First-principles data

* amorphous InGaZnO4 of low density (5.24 g/cm³), Ga atom (bonded to 4 O; 3.85 Å from the defect) at an O vacancy holding one H (charge +1; as H on metal; the missing O was bonded to 1 In, 1 Ga and 1 Zn; nearest metals Zn at 1.9 Å, In at 2.2 Å, Zn at 2.7 Å, Ga at 2.9 Å and In at 3.2 Å): r²SCAN (remark: not checked against measurements; a learned potential made the glass; without the cell's charged background, about 0.2 eV higher per unit of positive charge; with the core hole its sign may differ) initial-state Ga 1s binding-energy shift (relative to its element's mean in the defect-free film) 0.14 eV, initial-state Ga 1s binding-energy shift (relative to the same atom without the defect) 0.06 eV